Calculated properties

CCSD(T)//ωB97X-D3(BJ) run on dissociative ionization of gaseous IrO2I into IrO2 + I⁺ + 2 e⁻ by electron impact (remark: not checked against measurements; some of this molecule's thresholds have a large triples correction; includes a large, rough spin-orbit shift) finished: thermochemical threshold Eth(0 K) = 12.81 eV
B2GP-PLYP-D3(BJ)//ωB97X-D3(BJ) run on gas-phase dissociative ionization e⁻ + SiH(NMe2) → SiH⁺ + NMe2 + 2 e⁻ (remark: not checked against measurements) finished: thermochemical threshold Eth(0 K) = 11.94 eV